monoclinic ordered Ta0.25Nb0.75P (space group C2, No. 5) was studied in WC (remark: doubtful: it includes the strain energy of another functional's geometry), where its formation energy equals -1.1 eV per atom.
Within DFT-PBE, trigonal LiAg2(0001) (space group P-3m1, No. 164) (20.4 Å thick film) is found to have a computed band gap of 0.0 eV.
Ge-site Bi in MgAgAs-type TiPtGe (site fraction 1/8) was studied in DFT-PBE (remark: doubtful: the moment doesn't fit the electron count, so bands are partly filled on this k-mesh), where its computed widest gap near the Fermi level equals 0.779 eV and its computed gap between filled and empty levels equals 0.000 eV.
rhombohedral Cd2Zn3S4Se (space group R3m, No. 160) was studied in DFT-r2SCAN, where its lattice constant a equals 3.973 Å and its lattice constant c equals 49.26 Å.
ScIn3O6 (space group Cm) was studied in DFT-r2SCAN, where its volume equals 13 Å³ per atom.
Within PET-OMat-S (machine-learned potential), hexagonal TiMoSi2 (space group P-6m2, No. 187) is found to have a volume of 15 Å³ per atom.
The (010) surface of NiCu5 (space group Cmmm) (21.2 Å film) was studied in MACE-MPA-0 (machine-learned potential), where its surface energy equals 1.4 J/m².
Within DFT-r2SCAN, tetragonal ordered Na2S0.5Se0.5(101) (space group P4/mmm, No. 123) (7.7 Å thick film) is found to have a mean distance to the nearest neighbour of 2.817 Å, a distance between the film's outermost nuclei of 5.580 Å and a shortest distance between two atoms of 2.778 Å.
trigonal Cu2ZrP2(0001) (space group P-3m1, No. 164) (12.2 Å thick film) was studied in DFT (LDA), where its work function equals 4.9 eV.
A neutral S vacancy in trigonal NiS (space group P-3m1, No. 164) (nickel-rich, 36 atoms/cell) was studied in DFT-PBEsol, where its formation energy equals 0.3 eV.
Within DFT-PBEsol, the (11-20) surface of Au2In3Sn (space group R3m) (9.3 Å film) is found to have a mean distance to the nearest neighbour of 2.812 Å, a distance between the film's outermost nuclei of 7.254 Å and a shortest distance between two atoms of 2.760 Å.
The (010) surface of beta-Ga2Se3 (space group Cc) (5.8 Å film) was studied in DFT-PBE (remark: doubtful: it includes the strain energy of another functional's geometry), where its surface energy equals 0.3 J/m².
A neutral Cd vacancy in hexagonal NaCdP (space group P63mc, No. 186) (relative to the pure elements, supercell of 24 atoms) was studied in PBEsol+D3(BJ) (remark: doubtful: it includes the strain energy of another functional's geometry), where its formation energy equals 2.4 eV.
rhombohedral ZnSiO3 (space group R32, No. 155) was studied in HSE06@PBE, where its computed widest gap near the Fermi level equals 5.266 eV and its computed gap between filled and empty levels equals 5.266 eV.
Within revPBE, tetragonal LaCuSbO (space group P4/nmm, No. 129) is found to have a density of states within about 0.2 eV of the Fermi level of 0.383 states/eV per atom.
Within DFT-PBE, monoclinic Al2SbBi (space group Pm, No. 6) is found to have a computed widest gap near the Fermi level of 0.259 eV and a computed gap between filled and empty levels of 0.259 eV.
Within DFT-PBEsol, trigonal SnHfTi2O8 (space group P3m1, No. 156) (remark: doubtful: the cell and its end members may not have kept one structure) is found to have an energy of mixing from SnHf3O8 and SnTi3O8 in the P3m1 structure of -0.689 meV/atom.
A sheet of monoclinic ordered Hf0.5Zr0.5Se2 (space group C2/m, No. 12) (thickness of 3 layers) was studied in PBE+D3(BJ), where its computed band gap equals 0.3 eV.
Within DFT-PBE, zinc-blende AlP (space group F-43m) is found to have a mean electronic relative permittivity of 8.142, a long-wavelength refractive index (mean over directions) of 2.853 and a birefringence (extraordinary less ordinary index) of 0.000. As measured, AlP (F-43m) has an electronic permittivity of 7.5 (zinc-blende) and a refractive index of 3.027 (zincblende, 300 K).
A (110)-oriented surface of stishovite (SiO2) (11.9 Å thick film) was studied in DFT-r2SCAN, where its ionization potential equals 8.3 eV. Measurements on SiO2 (amorphous) find an ionisation energy of 9.4 eV.
Within TPSS, a neutral Ge vacancy in zinc blende Si0.5Ge0.5 (space group F-43m, No. 216) (32-atom supercell) (remark: doubtful: the moment doesn't fit the electron count, so bands are partly filled on this k-mesh) is found to have a net spin moment of the cell of 0.667 μB and a largest spin moment on one atom of 0.042 μB.
Y-site Bi (site 1 of 2) in rhombohedral LaY2AlO6 (space group R3, No. 146) (site fraction 1/6) was studied in DFT-PBEsol, where its substitution energy equals 6.1 eV.
beta-Co was studied in DFT-PBEsol, where its net magnetic moment equals 1.6 μB per atom. When Co (Fm-3m) is measured, the saturation moment per atom is 1.7 μB (fcc, approximate value).
triclinic SbI3ClF7 (space group P1, No. 1) was studied in PBE+D3(BJ), where its mean distance to the nearest neighbour equals 2.050 Å, its lattice constant a equals 6.236 Å, its mean distance from Cl to its nearest neighbour equals 2.327 Å and its mean distance from F to its nearest neighbour equals 1.943 Å.
The (110) surface of CoNiGeSi (space group Pmm2) (6.7 Å film) was studied in PET-OMat-S (machine-learned potential) (remark: doubtful), where its surface energy equals 1.0 J/m².
hexagonal W2CSi (space group P-6m2, No. 187) was studied in DFT-r2SCAN, where its lowest optical phonon at the zone centre (negative if imaginary) equals 145.4 cm⁻¹.
Within DFT (LDA), tetragonal ordered Ta0.5Nb0.5Ru(110) (space group P4/mmm, No. 123) (4.3 Å thick film) (remark: doubtful: it includes the strain energy of another functional's geometry) is found to have a surface energy of 2.9 J/m².
Within DFT-r2SCAN, monoclinic Co3Ni2Si10(100) (space group C2/m, No. 12) (10.9 Å thick film) is found to have a mean distance to the nearest neighbour of 2.271 Å, a distance between the film's outermost nuclei of 9.627 Å and a shortest distance between two atoms of 2.227 Å.
Within r2SCAN+D3(BJ), a neutral S vacancy (3-fold site) in a sheet of ordered Sb2S1.5Te1.5 (relative to the pure elements, supercell of 20 atoms) (remark: doubtful: it includes the strain energy of another functional's geometry) is found to have a formation energy of 1.3 eV.
Within RPBE, a sheet of FePS3 (remark: doubtful: it includes the strain energy of another functional's geometry) is found to have a formation energy of -0.2 eV per atom.
hexagonal CrN(11-20) (space group P-6m2, No. 187) (4.0 Å thick film) was studied in DFT-PBE (remark: doubtful: it includes the strain energy of another functional's geometry), where its surface energy equals 2.6 J/m².
In-site Mg in trigonal Ga2InN3 (space group P3m1, No. 156) (site fraction 1/4) was studied in DFT-r2SCAN, where its computed widest gap near the Fermi level equals 1.257 eV and its computed gap between filled and empty levels equals 0.000 eV.